Crystal  Space group  Theory  Electron polaron mass [m_e]  Hole polaron mass [m_e]
MgPt$_{3}$O$_{6}$  Cmmm, #65  r²SCAN  2.3  1.1